First-principles data

## Cl-covered Si(001)-2×1, strained by +3.0% in its plane, reaction SiH4(g) + Cl* → H* + SiH3Cl(g) (exchange with a surface group; the two bonds swap partners) at a surface Si atom, 2.51 nm² cell
rev-vdW-DF2//r²SCAN+rVV10 results
remark: not checked against measurements
activation energy from the adsorbed state: 1.39 eV
energy of the transition state above the separated reactants: 1.27 eV
barrier for the back reaction of the adsorbed products: 1.32 eV
energetic span of the reaction path, desorption included (largest rise from any state to a later one): 1.39 eV

## OH-terminated amorphous HfO2 (6.7 OH nm⁻²), reaction FC6H4NH2 → FC6H4NH2* (which only swaps a proton with the surface), 1.19 nm² surface unit cell
optB88-vdW//r²SCAN+rVV10 results
remark: r2SCAN+rVV10 missed its lab check on barriers; a lower path may exist; one patch of a glass that a learned potential made; the saddle may be that of another motion; the step only swaps a proton, and leaves the molecule whole
activation barrier from the adsorbed state: 1.19 eV
saddle-point energy relative to the isolated reactants: -0.24 eV

## H/Si(110) surface, H-covered everywhere but the reaction site, reaction SiH3* → SiH* + H2(g) (elimination from an adsorbed fragment; the group's H leaves with one of its own H atoms) at two bonded surface atoms (Ge-SiH3 and Ge-H), surface cell area 1.25 nm²
HSE06-D3(BJ)//r²SCAN+rVV10 results
remark: not checked against measurements
activation energy barrier (Ea): 2.15 eV
barrier for the back reaction of the adsorbed products: 0.19 eV

## β-Si3N4(0001) bearing 6.0 OH groups and 6.0 NH groups per nm², reaction O-H* + SiMe3(NMe2) → O-SiMe3* + HNMe2 (first ligand exchange), surface cell area 1.50 nm²
r²SCAN+rVV10 results
remark: this method missed its lab check on barriers
activation energy from the adsorbed state: 0.56 eV
energy of the transition state above the separated reactants: -0.37 eV
barrier for the back reaction of the adsorbed products: 1.44 eV
energetic span of the reaction path, desorption included (largest rise from any state to a later one): 0.90 eV

## uncovered TiN(100) surface, reaction RuO4 → RuO3* + O* (dissociative adsorption), surface cell area 1.16 nm²
rev-vdW-DF2//r²SCAN+rVV10 results
remark: r2SCAN+rVV10 missed its lab check on barriers; a higher saddle may lie on the way; other bonds change too; the saddle covers only a later part of the step
energy barrier measured from the start of the path: 1.69 eV
energy of the transition state above the separated reactants: -5.60 eV
reverse activation energy: 0.77 eV

## amorphous SiO2 with 4.1 Si-CH3 per nm², reaction SiMe3(NMe2) → SiMe3* + NMe2* (opening one of the surface's Si-O bonds; SiMe3(NMe2) = (dimethylamino)trimethylsilane), 1.45 nm² cell
rev-vdW-DF2//r²SCAN+rVV10 results
remark: r2SCAN+rVV10 missed its lab check on barriers; a higher saddle may lie on the way; an unconfirmed saddle; may include the release of crowding strain; one patch of a glass that a learned potential made; the slab may have a lower form
activation barrier from the adsorbed state: 1.51 eV
saddle-point energy relative to the isolated reactants: 0.93 eV

## AlN (0001) face covered with adsorbed hydrogen, reaction NH3(g) + H* → NH2* + H2(g) (exchange with a surface group; the molecule's H atom bonds to the surface group's H atom, and the rest of the molecule stays on the surface) at a surface Al atom, H coverage of 3/4 monolayer, surface supercell of 1.00 nm²
r²SCAN+rVV10 results
remark: not checked against measurements
activation energy from the adsorbed state: 1.47 eV
energy of the transition state above the separated reactants: -1.27 eV
barrier for the back reaction of the adsorbed products: 0.68 eV

## Cu(111) (clean surface), reaction Mo(MeCp)(CO)2(NO) → Mo(MeCp)(CO)2* + NO* (Mo(MeCp)(CO)2(NO) = dicarbonyl(methylcyclopentadienyl)(nitrosyl)molybdenum), 0.88 nm² surface unit cell
optB88-vdW//r²SCAN+rVV10 results
remark: r2SCAN+rVV10 missed its lab check on barriers; a structure isn't fully relaxed
activation barrier from the adsorbed state: 0.60 eV
saddle-point energy relative to the isolated reactants: -0.20 eV

## Ge(001)-(2×1):H at an in-plane strain of −1.5%, reaction H* + H* → H2(g) (recombinative desorption) with one atom from each of two neighbouring top atoms that aren't dimerised (GeH-H and GeH-H), surface cell area 2.48 nm²
RPBE//r²SCAN+rVV10 results
remark: r2SCAN+rVV10 missed its lab check on barriers; a lower path may exist
activation energy barrier (Ea): 1.87 eV
reverse reaction barrier measured from an intermediate: 2.18 eV

## Mo(110) (clean surface), reaction PhCOOH → C7H5O2* + H* (by O-H scission; PhCOOH = benzoic acid), 1.12 nm² surface unit cell
r²SCAN+rVV10 results
remark: this method missed its lab check on barriers
activation barrier from the adsorbed state: 0.66 eV
saddle-point energy relative to the isolated reactants: -3.58 eV

## fluorinated anatase TiO2(001), with 4.7 terminal F per nm², etch step *TiF + *O + HF(g) + H2O(g) → *TiF-F + *O-H + H2O(g) (HF splitting its H-F bond over TiF and O, with H2O as the proton's relay), surface unit cell of 1.28 nm²
HSE06-D3(BJ)//r²SCAN+rVV10 results
remark: not checked against measurements; a barrierless path may exist; a higher saddle may lie on the way; the saddle covers only a later part of the step
energy barrier from the start of the reaction path: 0.06 eV
ΔETS (relative to the separated reactants): -1.05 eV
effective barrier including desorption, defined as the largest rise from any state to a later state: 0.70 eV

## otherwise H-covered Si(001)-2×1, with one C atom in the nearest like top site that isn't bonded to the site, reaction SiHCl3(g) → SiHCl2* + Cl* (dissociative adsorption) at the two atoms of one dimer (bare Si and bare Si), 2.36 nm² cell
HSE06-D3(BJ)//r²SCAN+rVV10 with a ωB97M-V cluster correction results
remark: r2SCAN+rVV10 missed its lab check on barriers
activation energy from the adsorbed state: 0.30 eV
energy of the transition state above the separated reactants: -0.28 eV
reverse activation energy: 2.29 eV
overall reaction barrier, maximum energy rise from any state to a subsequent state: 0.30 eV